Computed values

Within r²SCAN, a Zn atom (bonded to 3 O; 3.01 Å from the defect) at interstitial H (charge +1; as a hydroxyl; nearest metals In at 2.8 Å, In at 2.8 Å, Ga at 2.8 Å, In at 2.9 Å and Ga at 2.9 Å) in reduced-density amorphous InGaZnO4 (ρ = 4.75 g cm⁻³) (remark: not checked against measurements; a learned potential made the glass; without the cell's charged background, about 0.2 eV higher per unit of positive charge; with the core hole its sign may differ) is found to have a ΔEB(Zn 1s, initial state) with respect to the pristine-film Zn average of 0.78 eV and an initial-state zinc 1s core-electron binding energy minus that of the same atom without the defect of 0.18 eV.